1. HfO2 (Pca21), H on O's site, on the 4a site with 4 Hf + 3 O neighbours at a mean 2.33 Å: r²SCAN (remark: this charge state isn't settled) Bader charge on H for defect charge state q = -4 -0.63 e, Bader charge on H for defect charge state q = -5 -0.62 e